Q: What does LDA give for arsenic substituting for tellurium in Cu2ZnSiS2Te2 [Fmm2] (1 in 8) (remark: doubtful: it includes the strain energy of another functional's geometry)?
A: The substitutional energy is 0.10 eV.

Task: estimate the PBEsol result for Sn substituting for Sb in Ba2ScSbO6 [Fm-3m] (1 in 4).
Answer: substitutional energy 1.49 eV

Task: estimate the HSE06 result for Br substituting for C in AgNCO [P21/m] (1 in 8) (remark: doubtful: it includes the strain energy of another functional's geometry).
Answer: substitutional energy 5.40 eV

Task: estimate the HSE06 result for gallium substituting for zinc (site 3 of 3) in CdZn5Te6 [P-4m2] (1 in 10) (remark: doubtful: it includes the strain energy of another functional's geometry).
Answer: substitutional energy 1.44 eV